{"compound": "*N2O → *N2 + *O on CH2CHCHCH2*-precovered Mo(110), 1.8 CH2CHCHCH2* nm⁻²", "system": "periodic surface cell of 1.12 square nanometres", "method": "harmonic transition-state theory on optB88-vdW//rev-vdW-DF2", "remark": "the same calculation in rev-vdW-DF2 missed its lab check on clean surfaces' barriers; the layer has a lower arrangement that the search missed; the layer rearranges into a higher form than its reference, and a lower one may exist; no saddle, as the path falls straight to the products", "log10 of the reverse rate constant in s⁻¹ at 300 °C, per site at unit coverages": -15.9, "log10 of the unblocked reaction probability per gas-surface encounter at 300 °C (no blocking by the layer)": 0.0}
{"compound": "reaction Ru(PhEt)* + O* → Ru(cyclo[C(CHCH3)CHCHCHCHCH])* + OH* on Ru(0001)", "system": "PhEt: ethylbenzene", "method": "harmonic transition-state theory on r2SCAN+rVV10//rev-vdW-DF2", "remark": "the same calculation in rev-vdW-DF2 missed its lab check on barriers; an adsorbate's ring lies on the surface, and has nearly left its metal; the barrier may be too low, as DFT didn't follow the whole path", "log10 of the reverse rate constant in s⁻¹ at 300 °C, per site at unit coverages": 0.6}
{"compound": "Zn(C2H5)2_ads + WCl5_ads → Zn(C2H5)2Cl_ads + WCl4_ads over W(110)", "method": "harmonic transition-state theory on r2SCAN+rVV10//rev-vdW-DF2", "remark": "the same calculation in rev-vdW-DF2 missed its lab check on barriers; a bond is so stretched that an adsorbate may be little more than its pieces; only an estimate, as no saddle converged", "log10 of the reverse rate constant in s⁻¹ at 300 °C, per site at unit coverages": 13.1}
{"compound": "Rh(cyclo[C(CHCH3)CHCHCHCH])(chd)* dissociation on Rh(111) (forming Rh(chd)* + cyclo[C(CHCH3)CHCHCHCH]*)", "system": "chd: 1,3-cyclohexadiene", "method": "harmonic transition-state theory on optB88-vdW//rev-vdW-DF2", "remark": "the same calculation in rev-vdW-DF2 missed its lab check on barriers", "log10 of the reverse rate constant in s⁻¹ at 300 °C, per site at unit coverages": 3.6}